DFT results

compound  space group  case  theory  result
ZnCdBe2Te3Se  No. 8  -  HSE06@PBE  calculated E_gap 2.44 eV
NbTiO4  No. 119  (100) slab, 3.9 Å film  PBEsol  mean nearest-neighbour (NN) spacing 1.867 angstrom; distance between the top and bottom atomic planes of the slab 2.312 angstrom; shortest interatomic distance d_min 1.783 angstrom
AuInSn  -  (110) film, about 9 Å thick  PBE  E_vac − EF 4.13 eV
Fe2Cr  No. 164  (10-10) slab, 6.9 Å film  PBEsol  total magnetic moment per atom 1.32 μB per atom